Simulation summary

Within LDA+U, Sc$_2$VAsO$_8$ (I-4m2) (remark: doubtful: it includes the strain energy of another functional's geometry) is found to have an excess enthalpy over a mechanical mixture of I41/amd ScVO$_4$ and I41/amd ScAsO$_4$ of 0.929 meV per atom.